| crystal | space group | system | theory | remark | result |
|---|---|---|---|---|---|
| cubic In₂O₃ | - | gallium-on-indium substitution neighboring the indium vacancy (Ga_In–V_In), at In sites with 6 O neighbors (average 2.19 Å) and 6 O neighbors (average 2.19 Å), spin moment 0 μB in the -1 charge state and 1 μB in the -2 charge state, with the -1 charge state in a metastable structure | DD-r2SCAN | one charge is never the lowest (negative U) | configuration-coordinate difference ΔQ between the q = -1 and q = -2 equilibrium geometries 6.05 amu^½ Å; peak atomic displacement for the -1/-2 charge-state pair 0.93 Å |
| α-Al₂O₃ | - | tin-on-aluminum substitution (Sn_Al), net magnetization 1 μB (q = 0), 0 μB (q = -1) | DD-r2SCAN | one charge is never the lowest (negative U) | configuration-coordinate difference ΔQ between the q = 0 and q = -1 equilibrium geometries 2.35 amu^½ Å; peak atomic displacement for the 0/-1 charge-state pair 0.17 Å |
| 4H-SiC | P6₃mc, hexagonal | germanium-on-silicon substitution neighboring the carbon vacancy (Ge_Si–V_C), at the h site of Si and the k site of C, spin moment 1 μB in charge state +1 and 0 μB in charge state 0 | r²SCAN | - | configuration-coordinate difference ΔQ between the q = +1 and q = 0 equilibrium geometries 1.96 amu^½ Å; peak atomic displacement for the +1/0 charge-state pair 0.16 Å |
| diamond cubic Si | Fd3̄m, cubic | substitutional gold impurity neighboring a manganese interstitial (Au_Si–Mnᵢ), net magnetization 4 μB (q = 0), 5 μB (q = -1) | r²SCAN | - | configuration-coordinate difference ΔQ between the q = 0 and q = -1 equilibrium geometries 1.34 amu^½ Å; peak atomic displacement for the 0/-1 charge-state pair 0.07 Å |
| rutile GeO2 | P42/mnm | Cr on Ge's site, net spin 1 μB at charge +1 and 2 μB at charge 0 | r²SCAN | one charge would lose its carrier to a band | configuration-coordinate difference ΔQ between the q = +1 and q = 0 equilibrium geometries 0.82 amu^½ Å; peak atomic displacement for the +1/0 charge-state pair 0.05 Å |
| β-Ga2O3 | C2/m | N on O's site next to a vacancy of Ga, on the Ga site with 4 O neighbours at a mean 1.84 Å and the O site with 3 Ga neighbours at a mean 1.87 Å, net spin 2 μB at charge 0 and 1 μB at charge -1 | DD-r2SCAN | one charge is never the lowest (negative U) | configuration-coordinate difference ΔQ between the q = 0 and q = -1 equilibrium geometries 4.45 amu^½ Å; peak atomic displacement for the 0/-1 charge-state pair 0.40 Å |
| HfZrO₄ | Pc, monoclinic | interstitial oxygen (Oᵢ), total magnetization (μB): 0 for q = +2, 1 for q = +1, metastable minimum for q = +2 | DD-r2SCAN | one charge is never the lowest (negative U) | configuration-coordinate difference ΔQ between the q = +2 and q = +1 equilibrium geometries 5.45 amu^½ Å; peak atomic displacement for the +2/+1 charge-state pair 0.67 Å |
| monoclinic HfO₂ | - | tantalum-on-hafnium substitution neighboring a hydrogen interstitial (Ta_Hf–Hᵢ), net magnetization 0 μB (q = 0), 1 μB (q = -1) | DD-r2SCAN | - | configuration-coordinate difference ΔQ between the q = 0 and q = -1 equilibrium geometries 1.81 amu^½ Å; peak atomic displacement for the 0/-1 charge-state pair 0.17 Å |
| wurtzite AlN | P63mc | Al on N's site, net spin 0 μB at charge +4 and 1 μB at charge +3 | HSE06 | the same atoms are lower as another defect; one charge is never the lowest (negative U); an unsure charge correction | configuration-coordinate difference ΔQ between the q = +4 and q = +3 equilibrium geometries 5.12 amu^½ Å; peak atomic displacement for the +4/+3 charge-state pair 0.75 Å |
| rock-salt MgO | - | boron-on-magnesium substitution (B_Mg), net magnetization 0 μB (q = +1), 1 μB (q = 0) | r²SCAN | - | configuration-coordinate difference ΔQ between the q = +1 and q = 0 equilibrium geometries 1.48 amu^½ Å; peak atomic displacement for the +1/0 charge-state pair 0.22 Å |
| wurtzite GaN | - | calcium-on-gallium substitution neighboring the gallium vacancy (Ca_Ga–V_Ga), net magnetization 1 μB (q = +1), 0 μB (q = 0) | DD-r2SCAN | the same atoms are lower as another defect | configuration-coordinate difference ΔQ between the q = +1 and q = 0 equilibrium geometries 2.11 amu^½ Å; peak atomic displacement for the +1/0 charge-state pair 0.16 Å |
| hexagonal La2O3 | P-3m1 | Hf on La's site, net spin 0 μB at charge +1 and 1 μB at charge 0, in a metastable form at charge +1 | HISS | a lower state was found; one charge is never the lowest (negative U) | configuration-coordinate difference ΔQ between the q = +1 and q = 0 equilibrium geometries 2.87 amu^½ Å; peak atomic displacement for the +1/0 charge-state pair 0.11 Å |
| alpha-quartz SiO₂ | - | carbon-on-oxygen substitution neighboring a potassium interstitial (C_O–Kᵢ), total magnetization (μB): 1 for q = +2, 2 for q = +1, metastable minimum for q = +1 | DD-r2SCAN | it has rearranged away from the named sites | configuration-coordinate difference ΔQ between the q = +2 and q = +1 equilibrium geometries 9.11 amu^½ Å; peak atomic displacement for the +2/+1 charge-state pair 0.79 Å |
| β-Si₃N₄ | P6₃/m, hexagonal | magnesium-on-silicon substitution neighboring a silicon-on-nitrogen antisite (Mg_Si–Si_N), N site, CN = 3 (Si), d_avg = 1.74 Å, M = 1 μB (q = -2), 0 μB (q = -3) | r²SCAN | the pair isn't bound at some charges | configuration-coordinate difference ΔQ between the q = -2 and q = -3 equilibrium geometries 2.45 amu^½ Å; peak atomic displacement for the -2/-3 charge-state pair 0.25 Å |
| cassiterite (SnO₂) | - | phosphorus-on-oxygen substitution (P_O), total magnetization (μB): 0 for q = +7, 1 for q = +6, metastable minimum for q = +6 | r²SCAN | it has rearranged away from the named sites; one charge is never the lowest (negative U); an unsure charge correction | configuration-coordinate difference ΔQ between the q = +7 and q = +6 equilibrium geometries 3.07 amu^½ Å; peak atomic displacement for the +7/+6 charge-state pair 0.14 Å |
| arsenic vacancy near the interface between Al₂O₃ and In-terminated InAs(001) | - | 8.2 Å into the InAs from interface 2, the lower cation-terminated (001) face of InAs against Al2O3, at a site bonded to 4 In | HSE06 | one site in one model; one charge is only metastable; this method missed its lab check; includes rebonding | configuration-coordinate difference ΔQ between the +3 and +1 charge states 19.3 amu^½ Å |
| Ga-vacancy defect near the interface of a pseudomorphically strained In₀.₅Ga₀.₅As epilayer on InP(001) | - | 2.3 Å into the In₀.₅Ga₀.₅As from interface 1, site bonded to 4 As | HSE06 | one site in one model; one charge is only metastable; the defect moves or rebonds away from this site; not converged with the cell's size; this method missed its lab check; includes rebonding | configuration-coordinate difference ΔQ between the +1 and -2 charge states 20.9 amu^½ Å |
| cubic Y₂O₃ | - | bismuth-on-yttrium substitution (Bi_Y), 6-fold O-coordinated Y site, mean distance 2.28 Å, total magnetic moment 0 μB for q = -2 and 1 μB for q = -3, metastable configuration for q = -3 | DD-r2SCAN | one charge is never the lowest (negative U) | configuration-coordinate difference ΔQ between the q = -2 and q = -3 equilibrium geometries 5.13 amu^½ Å; peak atomic displacement for the -2/-3 charge-state pair 0.42 Å |
| tetragonal SrTiO₃ | - | silver-on-titanium substitution (Ag_Ti), net magnetization 1 μB (q = -2), 0 μB (q = -3) | r²SCAN | depends on the cell's size; may include a distortion of the host itself | configuration-coordinate difference ΔQ between the q = -2 and q = -3 equilibrium geometries 4.53 amu^½ Å; peak atomic displacement for the -2/-3 charge-state pair 0.34 Å |
| C | Fd-3m | Al on C's site next to a vacancy of C, net spin 0 μB at charge +1 and 1 μB at charge 0 | DD-r2SCAN | - | configuration-coordinate difference ΔQ between the q = +1 and q = 0 equilibrium geometries 0.53 amu^½ Å; peak atomic displacement for the +1/0 charge-state pair 0.08 Å |
| zinc-blende GaP | - | platinum-on-gallium substitution (Pt_Ga), net magnetization 0 μB (q = -1), 1 μB (q = -2) | r²SCAN | the spin is unsure | configuration-coordinate difference ΔQ between the q = -1 and q = -2 equilibrium geometries 4.04 amu^½ Å; peak atomic displacement for the -1/-2 charge-state pair 0.19 Å |